Q: What does r2SCAN + T-matrix and Boltzmann transport give for the point defect La_C in 4H-SiC (4H polytype, off-center La on the hexagonal C site, charge state -1, free-carrier scattering neglected, defect concentration 1×10²⁰ cm⁻³, directionally averaged) (remark: this method missed its lab check on dopants that give free carriers; the defect's scattering is probably a little low)?
A: The phonon thermal conductivity at 200 K is 165 W/(m K), the phonon thermal conductivity at 400 K is 90.7 W/(m K) and the phonon thermal conductivity at 600 K is 67.9 W/(m K).